{"formula": "hydrolysis of the Si-Si bond in Si(OH)₃-SiH₂SiH₃ (a cluster model of silicon) in aqueous solution", "case": "extra explicit H2O: 3, medium: pure water, mechanism: associative", "xc": "ωB97M-V/SMD//B3LYP-D4", "remark": "this method missed its lab check; in ωB97M-V/SMD it lies below a neighboring minimum, so is no barrier from that side", "Gibbs free energy of the first transition state (Si-O bond formation) relative to the separated reactants at 25 °C [kJ/mol]": 49.5}
{"formula": "wurtzite GaN", "case": "fluorine in an interstitial position paired with gallium-site cadmium (Fᵢ–Cd(Ga)), minimum-energy configuration at every charge state", "xc": "DD-r2SCAN", "remark": "the pair may not be bound; not checked against measurements", "double acceptor level (-2/-1) above Ev [eV]": 1.52, "rate of change with pressure of ET − EV for the (-1/-2) level [meV/GPa]": 4, "pressure coefficient of the depth of the (-1/-2) charge transition level below the conduction band edge [meV/GPa]": 33}